DFT results

cubic V4GaS8 (001), 14.4 Å film / r2SCAN meta-GGA (remark: doubtful: it includes the strain energy of another functional's geometry) / surface energy σ 0.36 J m-2
Mn2ZnAl in P4/mmm, (110) surface, 7.7 Å film / DFT (PBEsol) / surface energy σ 2.06 J m-2